Simulation summary

| Compound | Symmetry | Functional | Result |
|---|---|---|---|
| ZrTi5N6 | C2/m | DFT-r2SCAN | zirconium 4d occupation number per atom 2.4; normalized first moment of the occupied Zr 4d projected density of states about EF -4.80 eV; titanium 3d occupation number per atom 2.5; normalized first moment of the occupied Ti 3d projected density of states about EF -3.93 eV; nitrogen 2p occupation number per atom 4.2; normalized first moment of the occupied N 2p projected density of states about EF -5.46 eV |
| La3SbN | P4/mbm | r2SCAN+rVV10 | antimony 5p occupation number per atom 3.6; normalized first moment of the occupied Sb 5p projected density of states about EF -3.00 eV; nitrogen 2p occupation number per atom 3.8; normalized first moment of the occupied N 2p projected density of states about EF -3.31 eV |